Computed values

* UVS3 in Pnma: r²SCAN net spin moment 1.00 μB per atom
* tellurium (Te) in Pm-3m: PBE net spin moment 0.00 μB per atom
* ScNiIr2B in P4/mbm: r²SCAN net spin moment 0.19 μB per atom
* Pb6As2S9 in P-3: r²SCAN net spin moment 0.00 μB per atom
* TiWO4 in I41md: r²SCAN+U net spin moment 0.33 μB per atom
* (Se8)(SI2)2 in P1: r²SCAN+rVV10 net spin moment 0.00 μB per atom
* Cu2TaS4 in I-42m: r²SCAN+rVV10 (remark: the magnetic order is undecided) net spin moment 0.00 μB per atom
* TiNb2Al in I4/mmm: r²SCAN net spin moment 0.00 μB per atom